First-principles data

Formula & Space group & System & Functional & Remark & ⁹¹Zr quadrupole coupling constant C_Q [MHz] \\
\hline
monoclinic zirconia & - & Cl_O-H_i associate, charge -1, spin 1/2, on the O site with 3 Zr at a mean 2.09 Å, about C1 symmetry, nucleus: Zr with 7 O at 2.05 to 2.28 Å, 3.17 Å from the atom with the most spin & PBEsol on HSE06 geometries & not checked against measurements & -9.46 \\
HZO & Pc & Al_Zr-Ti_Hf associate, polar orthorhombic phase, Hf and Zr in alternate (001) planes, charge -2, spin 1/2, about C1 symmetry, nucleus: Zr with 7 O at 2.05 to 2.23 Å, 3.4 Å from the atom with the most spin & PBEsol on HSE06 geometries & not checked against measurements & -18.5 \\